Calculated properties

Calculations on AgCuK4Cs6Sb4 in #10 with SevenNet-0 (machine-learned potential) yield a bulk modulus of 14 GPa. With r2SCAN+D3(BJ)-ATM, we obtain for a Re atom occupying a Sr lattice site in strontium orthostannate in #138 (1 in 8) (remark: doubtful: differences from other cells or methods may come from unequal k-meshes, smearings or other settings) a largest spin moment on one atom of 1.648 μB. With HSE06, we obtain for Cu4Pt3 in #146 a density of states within about 0.4 eV of the Fermi level of 0.433 states/eV per atom. With HSE06, we obtain for a neutral La vacancy in LaPtSn in P31m (27-atom cell, from the pure elements) (remark: doubtful: it includes the strain energy of another functional's geometry) a formation energy of 3.77 eV.